BaI2 (Pmn21) by at 0 K, r2SCAN+rVV10 => largest linear electro-optic coefficient at constant strain 4.39 pm/V, n³r^S in the optimum orientation 28.5 pm/V, maximum clamped EO figure of merit n³r/εr (εr in the field direction) 4.33 pm/V
Na4SnSe4 (P-421c) by at 0 K, r2SCAN+rVV10 => largest linear electro-optic coefficient at constant strain 2.72 pm/V, highest clamped EO figure of merit n³r 25.5 pm/V, n³r^S/ε in the optimum orientation (ε ∥ applied field) 3.06 pm/V
monoclinic BeMo₂O₇ (C2) by at 0 K, r2SCAN => largest linear electro-optic coefficient at constant strain 4.84 pm/V, n³r^S in the optimum orientation 32.6 pm/V, maximum clamped EO figure of merit n³r/εr (εr in the field direction) 5.21 pm/V
LiZnN (F-43m) by at 0 K, r2SCAN => largest linear electro-optic coefficient at constant strain 5.79 pm/V, n³r^S in the optimum orientation 94.5 pm/V, maximum clamped EO figure of merit n³r/εr (εr in the field direction) 6.49 pm/V